Calculated properties

Formula & Symmetry & Case & Method & Smallest-magnitude principal value of the ¹³C hyperfine tensor [MHz] & ¹³C hyperfine principal value A_2 (intermediate in magnitude) [MHz] & ¹³C hyperfine principal value A_zz (largest in magnitude) [MHz] & Core spin-polarisation contribution to the ¹³C Fermi contact term [MHz] \\
\hline
4H-SiC & P6_3mc, No. 186 & As(Si)–Mg(Si) center, 4H polytype, charge 0, spin 1/2, on the quasi-cubic site of Si and the quasi-cubic site of Si, about C1 symmetry, nucleus: C with 4 Si at 1.88 to 1.90 Å, 2.87 Å from the atom with the most spin, the higher in isotropic coupling's size of 2 such & hybrid DFT (HSE06) & 10.3 & 10.5 & 29.9 & -6.89 \\